Formula & Space group & Case & Theory & Remark & Result \\
\hline
ordered PtCd$_{0.5}$Zn$_{0.5}$ & No. 123 & relaxed using the r2SCAN functional & r2SCAN + Boltzmann transport with a constant mean free path & not checked against measurements & orbital contribution to the transverse MR ratio (3-axis avg., B·λ = 100 T·nm) 0.65 %; orbital contribution to the transverse MR ratio (3-axis avg., B·λ = 1000 T·nm) 22 %; orbital LMR at B × MFP = 100 T nm (mean of three axes) 0.15 %; orbital LMR at B × MFP = 1000 T nm (mean of three axes) 2.2 % \\
reaction P(SiH$_{3}$)(g) + e⁻ → P⁻(g) + SiH$_{3}$(g) & - & - & CCSD(T)//ωB97X-D3(BJ) & not checked against measurements & E$_{th}$ (thermochemical, 0 K) 1.86 eV \\
CoCl$_{2}$(a) + Si(CH$_{3}$)$_{3}$(a) → CoCl(a) + SiCl(CH$_{3}$)$_{3}$(a) on a Co(0001) surface & - & - & RPBE//rev-vdW-DF2 & this method puts whole depositions too far uphill & energy of reaction with all species adsorbed separately 0.07 eV \\
tetragonal (P42/nmc) ZrO2 with La on 6.25% of the cation sites, Y on 6.25% of the cation sites and compensating vacancies on 3.12% of the O sites & - & stress-free, one quasi-random Zr28La2Y2O62 cell & r2SCAN+rVV10 & not checked against measurements & shortest edge length of the pseudo-cubic unit cell 5.140 angstrom; middle pseudocubic lattice parameter 5.141 angstrom; largest pseudocubic lattice parameter 5.190 angstrom \\
polar orthorhombic (Pca21) HfO$_{2}$ with Sc on 6.25% of the cation sites and compensating vacancies on 1.56% of the O sites & - & single-domain (001) epitaxial film at +3% in-plane biaxial strain, single Hf$_{30}$Sc$_{2}$O$_{63}$ SQS, 1 ∥ long axis, 3 ∥ polarization defined relative to the fluorite phase & r2SCAN+rVV10 & not checked against measurements & elastic stiffness coefficient c44 (Voigt notation) 82 GPa; elastic stiffness coefficient c55 (Voigt notation) 54 GPa; elastic stiffness coefficient c66 (Voigt notation) 92 GPa \\
amorphous InGaZnO4 (cooled at 3 K/ps) & - & O atom (bonded to 1 In and 3 Zn; 3.76 Å from the defect) at interstitial H (charge -1; as a hydroxyl; nearest metals Ga at 2.4 Å, In at 2.5 Å, Zn at 2.6 Å, In at 2.6 Å and Ga at 3.5 Å) & HSE06 on r2SCAN geometries & such values missed their lab check; a learned potential made the glass; metals trap two of the electrons, and in HSE06 such forms are almost never as stable as charge +1; includes a lasting rearrangement of the glass; the sign means little, as η is near 1 & ¹⁷O C_Q 1.33 MHz \\
gas-phase dissociation ZrCp(OH) → ZrCp + OH & - & - & r2SCAN-D4//ωB97X-D3(BJ) & not checked against measurements; a ground state's spin is unsure & 0 K bond dissociation energy 5.51 eV \\
4H-SiC(0001) slab with every top-layer silicon atom terminated by one hydrogen atom & - & reaction Si-H* + SiMe3(NMe2) → Si-NMe2* + SiHMe3 (SiMe3(NMe2) = (dimethylamino)trimethylsilane), 0.98 nm² supercell & r2SCAN+rVV10 & not checked against measurements; on the hexagonally stacked one of this polytype's two terraces & reaction energy to the adsorbed products, relative to the separated reactants 0.06 eV; reaction energy to the fully separated products, referenced to the separated reactants 0.35 eV; desorption energy of the gaseous by-product 0.30 eV \\